Computed values

## gaseous RuH(Me-amd)2(SiH3)(CO), Me-amd: N,N'-dimethylacetamidinate
ωB97X-D3(BJ) results
remark: a species has a lower, rearranged form
total dipole moment: 5.69 D

## the gas-phase dissociative electron attachment e⁻ + AlMe2I → AlMe2⁻ + I
B2GP-PLYP-D3(BJ)//ωB97X-D3(BJ) results
remark: not checked against measurements
reaction threshold energy from thermochemistry at 0 K: 2.96 eV

## loss of one H atom from adsorbed N2H4 to the Ir(111) surface, leaving NH2NH* and H*, at a fluorine precoverage of 7.8 atoms per nm², 1.03 nm² of surface per periodic cell
RPBE//rev-vdW-DF2 results
remark: the barrier may be too high, as the path starts above the reactants' lowest state
Ea from the adsorbed reactant: 1.71 eV
activation energy of the reverse reaction from the separately adsorbed products: 1.10 eV
coverage-induced shift of the transition-state energy from its clean-surface value, both relative to the gas phase: -0.92 eV

## one C atom on free-standing monolayer h-BN with a single B vacancy, at the transition state for passing through
rev-vdW-DF2 on r²SCAN+rVV10 geometries results
net spin magnetisation: 1 μ_B

## reaction Co(Cp)* → Co* + (Cp)* on Co/Si-terminated CoSi(100)
optB88-vdW//rev-vdW-DF2 results
remark: this method puts whole depositions too far uphill
reaction energy E_rxn, non-interacting separate adsorbates: 1.56 eV

## P21/c-phase HfO2 doped with lanthanum (6.25% of cations), with oxygen vacancies on 1.56% of oxygen sites for charge compensation and on another 3.12% without compensation, unstressed, disorder represented by a single Hf30La2O61 quasirandom cell
r²SCAN+rVV10 results
remark: not checked against measurements
mean static dielectric constant at fixed strain: 18.6
average ion-clamped dielectric constant ε∞: 5.13
lowest principal low-frequency permittivity at constant strain, electronic plus ionic: 15.3
middle eigenvalue of the static dielectric tensor at fixed strain: 19.2
maximum principal value of the clamped static dielectric tensor (constant strain): 21.3

## hydroxylated (-111) face of monoclinic-phase ZrO2 bearing 4.5 bridging OH groups per square nanometer, C atom (bonded to O and Mo; one of 6 alike) of intact adsorbed Mo(CO)6, adsorbed at a surface density of 0.75 × 10¹⁴ per cm²
r²SCAN on r²SCAN+rVV10 geometries results
atoms-in-molecules (AIM) charge on C in the ground state: 0.93 e
range of initial-state C 1s core-level shifts among like atoms (max − min): 0.17 eV

## α-cristobalite SiO2(101) surface with 4.9 single silanols/nm², etch step (*O)3GeF + H2O(g) → (*O)2GeF(OH) + *OH (H2O breaking the Ge-O back bond; Ge in place of the reacting Si atom), computational cell spanning 1.63 nm² in the surface plane
r²SCAN+rVV10 results
remark: not checked against measurements
adsorption energy of the pre-reaction complex (negative if exothermic): -0.72 eV
product energy minus the sum of the isolated reactant energies: -0.10 eV
energy of reaction from isolated reactants to product at the most favorable site sampled: -0.28 eV

## single gas-phase pair of neutral Ti and Mo atoms, lowest electronic state found, relative to the separated-atom limit
scalar-relativistic LDA results
remark: not checked against measurements
pair potential V(r) at r = 0.6 Å: 887.0 eV
pair potential V(r) at r = 0.7 Å: 516.7 eV
pair potential V(r) at r = 0.8 Å: 293.4 eV
pair potential V(r) at r = 0.9 Å: 167.9 eV
pair potential V(r) at r = 1 Å: 96.98 eV
pair potential V(r) at r = 1.1 Å: 55.46 eV

## clean W(110), reaction Hf(NEtMe)4 → C12H31HfN4* + H* (by C-H scission; Hf(NEtMe)4 = tetrakis(ethylmethylamido)hafnium) at a full inhibitor layer of acetylacetone (enol) (bound by Hacac → C5H7O2* + ½ H2; 2.7 per nm²), less one molecule per cell,, cell footprint 1.48 nm²
r²SCAN+rVV10 results
remark: not checked against measurements; an unconfirmed saddle
ETS relative to the separated reactants: -0.46 eV
barrier height measured from the adsorbed state: 0.61 eV
ΔETS, inhibited minus uninhibited surface, each at its best site: 2.95 eV

## amorphous InGaZnO4 cooled from the melt at 270 K/ps, O atom (bonded to 2 In and 1 Ga; 3.88 Å from the defect) at interstitial H (charge -1; as a hydroxyl; nearest metals Ga at 2.4 Å, In at 2.5 Å, Zn at 2.6 Å, In at 2.7 Å and Zn at 2.7 Å)
HSE06 on r²SCAN geometries results
remark: such values missed their lab check; a learned potential made the glass; it may ionize in a larger cell; metals trap two of the electrons, and in HSE06 such forms are almost never as stable as charge +1; includes a lasting rearrangement of the glass
oxygen-17 quadrupolar coupling C_Q: 5.64 MHz

## the gas-phase reaction tmeda → 2 CH3N(CH2)CH3, tmeda: tetramethylethylenediamine
a collision-limit estimate on r²SCAN-D4//PBE0-D3(BJ) with Lindemann falloff results
remark: not checked against measurements
upper-limit log10 k (k in s⁻¹) at 300 °C with 100 Pa of N2 as bath gas: -3.1

## hydrogen interstitial in a-Ga2O3, sample #3 (180 atoms), Fermi level at the CBM, relative to ½H2
HSE06 hybrid DFT results
remark: a learned potential made the glass; not checked against measurements; includes a lasting rearrangement of the glass
defect formation energy at the lowest-energy site (q = -1, OH beside two trapped electrons): 0.08 eV

## zinc-blende GaP (F-43m, cubic), phosphorus–gallium divacancy (V_P–V_Ga), charge +1, spin 1/2, about Cs symmetry, nucleus: P with 4 Ga at 2.36 to 2.38 Å, 3.86 Å from the atom with the most spin, mean of 2 alike
HSE06 hybrid DFT results
remark: the isotropic part lacks core polarization
eigenvalue of A(³¹P) closest to zero: 15.3 MHz
³¹P principal hyperfine coupling constant (intermediate in magnitude): 16.3 MHz
³¹P A-tensor principal component of greatest magnitude: 69.1 MHz

## the product complex of the gas-phase ligand exchange NbI5 + Zn(C2H5)2 → Nb(C2H5)I4 + Zn(C2H5)I, singlet
ωB97M-V//ωB97X-D3(BJ) results
remark: not checked against measurements
H_rel (298 K, separated reactants as zero): -136.2 kJ/mol

## zincite (ZnO), O self-interstitial, charge 0, atom: O with 1 O at 1.47 Å and 2 Zn at 1.94 Å, part of the defect
PBEsol ΔSCF on r²SCAN geometries results
remark: such values missed their lab check
O 1s core-level shift relative to the perfect crystal: 1.20 eV

## gas-phase reaction AlF3(SMe2) → AlF3 + Me2S
PBE0-D3(BJ) results
Al-S internuclear distance to the outgoing ligand in the undissociated reactant: 2.385 Å
sum of Wiberg-Mayer bond orders to the leaving ligand: 0.50
relaxed force constant (1/compliance constant) of the scissile bond: 99 N/m
Bader charge of the leaving ligand in the reactant: 0.08 e
vertical electronic dissociation energy (unrelaxed fragments): 167 kJ/mol

## gas-phase reaction BiMe2F → BiMe2 + F
a collision-limit estimate on r²SCAN-D4//PBE0-D3(BJ) results
remark: not checked against measurements
log10 k∞ (s⁻¹), upper bound, 200 °C: -30.0
log10 k∞ (s⁻¹), upper bound, 300 °C: -21.8
log10 k∞ (s⁻¹), upper bound, 400 °C: -16.1

## HF-aided reaction of Si(NH2)3-NH2 (SiN cluster model) with liquid water to break the Si-N bond, 3 additional explicit water molecules, 1 M etchant, associative mechanism
ωB97M-V/SMD//B3LYP-D4 results
remark: this method missed its lab check
electronic complexation energy (reactant complex minus separated reactants): -72.5 kJ/mol
electronic energy of the Si–O bond-forming first transition state with respect to the separated reactants: -52.8 kJ/mol
electronic energy of INT1 (adduct) relative to the isolated reactants: -76.5 kJ/mol
Eel(INT2, adduct) − Eel(separated reactants): -79.0 kJ/mol
ΔE(TS2, 2 H transfers) relative to separated reactants: -55.6 kJ/mol
ΔE_elec of the adduct intermediate Int3 vs. separated reactants: -80.6 kJ/mol

## clean Ru(0001), reaction TiCl4 → TiCl3* + Cl* at a full inhibitor layer of butanethiol (bound by BuSH → C4H9S* + ½ H2; 5.7 per nm²), less one molecule per cell,, cell footprint 1.57 nm²
rev-vdW-DF2//r²SCAN+rVV10 results
remark: not checked against measurements; the inhibitors move aside, over an unknown barrier; the top may be a constrained point on the way into the layer
ETS relative to the separated reactants: 0.14 eV
ΔETS, inhibited minus uninhibited surface, each at its best site: 2.91 eV

## a-In–Ga–Zn–O with cation ratio In:Ga:Zn = 2:1:1, In atom (with a share of the trapped electrons; neighbours O at 2.08, 2.09 and 2.17 Å; nearest metal Zn at 2.86 Å; 1.47 Å from the defect) at an O vacancy (charge 0; the missing O was bonded to 1 In, 1 Ga and 2 Zn; nearest metals In at 1.5 Å, Ga at 1.8 Å, Zn at 1.8 Å, Zn at 2.8 Å and Ga at 3.7 Å)
HSE06 on r²SCAN geometries results
remark: such values missed their lab check, which had only other elements; a learned potential made the glass
¹¹⁵In NQCC (C_Q): 302 MHz
ηQ: 0.52

## the Σ3 (22-1)/(001)[1-10] asymmetric tilt grain boundary in L12 Al3Sc
DFT (PBEsol) results
remark: not checked against measurements
grain boundary energy per unit area: 0.877 J/m2

## amorphous In-Zn oxide (In:Zn = 2:1), In atom (bonded to 5 O; to 6 O without the defect; 3.93 Å from the defect) at an O vacancy holding two H (charge 0; as two H on metals; the missing O was bonded to 4 In; nearest metals In at 2.1 Å, In at 2.2 Å, In at 2.7 Å, In at 3.0 Å and In at 3.5 Å)
LAK on r²SCAN geometries results
remark: such values missed their lab check, which had only other elements; a learned potential made the glass; the structure isn't a minimum in HSE06
¹¹⁵In NQCC (C_Q): 188 MHz

## wurtzite AlN, vacancy–O complex (V_N–O_N), charge +1, spin 1/2, about Cs symmetry, nucleus: N with 4 Al at 1.88 to 1.90 Å, 3.56 Å from the atom with the most spin, mean of 2 alike
PBEsol on HSE06 geometries results
a_iso(¹⁴N): 11.2 MHz
axial part b of the ¹⁴N hyperfine interaction (A∥ = a_iso + 2b): 1.24 MHz
CQ(¹⁴N): -0.32 MHz
Voronoi atomic spin population ρ: 0.030 electrons

## amorphous Si36O75H6 cell representing SiO2 with one OH per six silicon atoms, one N2 molecule, at rest in the lowest-energy site of one cell, centered 3.23 Å from the nearest atom of the pristine glass, shortest contact N–O 3.16 Å
r²SCAN+rVV10 results
remark: the glass is a bond-switching model
maximum guest harmonic frequency in the frozen-host approximation: 2490 1/cm
ω_harm of the guest (2nd highest mode, fixed host): 110 1/cm
harmonic vibrational frequency of the guest's 3rd highest mode with the glass atoms frozen: 100 1/cm
ω_harm of the guest (4th highest mode, fixed host): 80 1/cm
ω_harm of the guest (5th highest mode, fixed host): 60 1/cm
ω_harm of the guest (6th highest mode, fixed host): 50 1/cm

## formation of neutral [Mo(OH)4(H2O)2] and H⁺ from the [Mo(OH)3(H2O)3]⁺ cation in water
PBE0-D3(BJ)/SMD//B3LYP-D4 with no outer waters and a literature proton hydration energy results
remark: the same calculation in ωB97M-V/SMD missed its lab check; the method's mean absolute error on like measurements is 4.1 log units
pK_a at 25 °C: 4.3

## bare TiN(100), reaction Ru(EtCp)(dmpd) → Ru(EtCp)* + dmpd* (Ru(EtCp)(dmpd) = (2,4-dimethylpentadienyl)(ethylcyclopentadienyl)ruthenium) at a full inhibitor layer of ethanol (bound by EtOH → C2H5O* + ½ H2; 6.7 per nm²), less one molecule per cell,, 1.78 nm² cell, gas at 10 Pa
transition-state theory on optB88-vdW//r²SCAN+rVV10 results
remark: not checked against measurements; from a constrained structure, not a true saddle; the final products' energy is unknown; with estimated vibrations
log10 of the net rate per site in s⁻¹ at 150 °C, for this reaction in the absence of competing ones: -68.9
log10 of the net rate per site in s⁻¹ at 250 °C, for this reaction in the absence of competing ones: -56.1
log10 of the net rate per site in s⁻¹ at 350 °C, for this reaction in the absence of competing ones: -47.3

## non-crystalline SiBCN with 8 atom % H (represented by Si28B24N54C8H10), one He atom, bottleneck in one cell, ring of 5 Si + 2 B + 7 N, center 1.64 Å from the closest atom of the pristine glass, closest contact d(He–H) = 1.75 Å
r²SCAN+rVV10 results
remark: not checked against measurements; the glass is a bond-switching model
Ea for permeation (highest transition state on the easiest route through the glass vs. the free gas): 0.26 eV
ETS − E_min for diffusion (TS: highest point of the easiest path through the glass, min: lowest-energy site): 0.30 eV
permeation-barrier zero-point correction ΔE_ZPE: 0.05 eV

## cubic Ge (Fd-3m, cubic), interstitial H atom at an intrinsic stacking fault (ISF) on (111), charge state +1
HSE06 on r²SCAN geometries (VASP) results
remark: not checked against measurements
segregation energy for the most stable site in the planar fault, with negative values meaning binding: -0.057 eV

## a-In–Ga–Zn–O with cation ratio In:Ga:Zn = 1:3:2, O atom (bonded to 1 In and 2 Ga; 2.25 Å from the defect) at an O vacancy (charge +2; the missing O was bonded to 1 In and 2 Ga; nearest metals Ga at 2.2 Å, In at 2.6 Å, Ga at 3.0 Å, Zn at 3.4 Å and In at 3.5 Å)
r2SCAN meta-GGA results
remark: such values missed their lab check; a learned potential made the glass; includes a lasting rearrangement of the glass; the sign means little, as η is near 1
oxygen-17 quadrupolar coupling C_Q: 4.55 MHz
ηQ: 0.91

## interstitial Cl in amorphous In-Ga-Zn oxide (In:Ga:Zn = 1:2:1), at a site where it rests at charge -1 as a chloride ion, with Cl bonded to Zn at 2.28 Å, In at 2.94 Å, Fermi level at the conduction band minimum, against ½Cl2
HSE06 (relaxed in HSE06) results
remark: a learned potential made the glass; not checked against measurements; one site in one model; includes a lasting rearrangement of the glass
formation energy in charge state -1: -0.94 eV

## HI* + Cl* → HCl* + I* on Mo(110) (8.9 Cl/nm² precoverage), 1.12 nm² of surface per periodic cell
harmonic transition-state theory on optB88-vdW//rev-vdW-DF2 results
remark: the same calculation in rev-vdW-DF2 missed its lab check on clean surfaces' barriers
log10 of the forward rate constant in s⁻¹ at 200 °C, per site at unit coverages: 4.3
log10 of the forward rate constant in s⁻¹ at 300 °C, per site at unit coverages: 5.6
log10 of the forward rate constant in s⁻¹ at 400 °C, per site at unit coverages: 6.5